Calculated properties

Task: estimate the B3LYP-D4/C-PCM with 12 explicit outer waters result for aqueous-phase [Co(C<sub>6</sub>H<sub>4</sub>NO<sub>2</sub>)(H<sub>2</sub>O)<sub>4</sub>]+ (octahedral, quartet, ligand bound by 1 carboxyl O and 1 ring N; ligand, in any protonation state: picolinate).
Answer: mean length of the Co–O bonds to the ligand's carboxyl donors 2.108 Å, Co–N(ligand ring) bond length (mean) 2.116 Å, average Co–OH₂ bond length 2.138 Å, number of H-bonds donated to outer-shell waters 8 and total number of HBs accepted from the outer solvating waters 4

Task: estimate the B3LYP-D4/C-PCM with 12 explicit outer waters result for aqueous-phase [Co(C<sub>4</sub>H<sub>5</sub>O<sub>6</sub>)(H<sub>2</sub>O)<sub>4</sub>]+ (octahedral, quartet, ligand bound by 1 alcohol OH and 1 carboxyl O, protonated at alcohol O, carboxyl O and coordinated alcohol O; ligand, in any protonation state: L-tartrate).
Answer: mean length of the Co–O bonds to the ligand's carboxyl donors 2.114 Å, mean bond length from Co to the ligand's alcohol OH 2.117 Å, average Co–OH₂ bond length 2.126 Å, number of H-bonds donated to outer-shell waters 8 and total number of HBs accepted from the outer solvating waters 4

Task: estimate the B3LYP-D4/C-PCM with 12 explicit outer waters result for [Co(C<sub>3</sub>H<sub>2</sub>O<sub>4</sub>)(H<sub>2</sub>O)<sub>4</sub>] in water (octahedral, quartet, ligand bound by 2 carboxyl O; ligand, in any protonation state: malonate).
Answer: mean length of the Co–O bonds to the ligand's carboxyl donors 2.091 Å, average Co–OH₂ bond length 2.161 Å, number of H-bonds donated to outer-shell waters 8 and total number of HBs accepted from the outer solvating waters 7

Q: What does B3LYP-D4/C-PCM with 12 explicit outer waters give for aqueous [Co(C6H5O7)(H2O)3]⁻ (octahedral, quartet, ligand bound by 1 alcohol OH and 2 carboxyl O, protonated at coordinated alcohol O; ligand, in any protonation state: citrate)?
A: The mean length of the Co–O bonds to the ligand's carboxyl donors is 2.101 Å, the mean bond length from Co to the ligand's alcohol OH is 2.127 Å, the average Co–OH₂ bond length is 2.139 Å, the number of H-bonds donated to outer-shell waters is 6 and the total number of HBs accepted from the outer solvating waters is 9.